Calculated properties

Within DD-PBE0 on HSE06 geometries, interstitial Ni in alpha-Al2O3 (R-3c) (charge +1, spin 1/2, about Ci symmetry, nucleus: Al with 6 O at 1.83 to 2.03 Å, 2.81 Å from the atom with the most spin, mean of 2 alike) is found to have a quadrupole coupling eQVzz/h of ²⁷Al of 2.04 MHz and a net spin on the atom (in its Voronoi cell) of -0.001 electrons. A Mg_Al-Ca_Al pair in wurtzite AlN (#186) (charge +1, spin 3/2, about Cs symmetry, nucleus: Al with 4 N at 1.86 to 1.91 Å, 3.91 Å from the atom with the most spin, mean of 2 alike) was studied in HSE06 hybrid DFT (remark: a state with opposed spins is lower; the ground state is unsure), where its quadrupole coupling eQVzz/h of ²⁷Al equals 6.72 MHz, its field-gradient asymmetry η equals 0.57, its net spin on the atom (in its Voronoi cell) equals -0.005 electrons, its net s spin on the atom (in its PAW sphere) equals -0.003 electrons, its net p spin on the atom (in its PAW sphere) equals -0.006 electrons and its net d spin on the atom (in its PAW sphere) equals 0.003 electrons.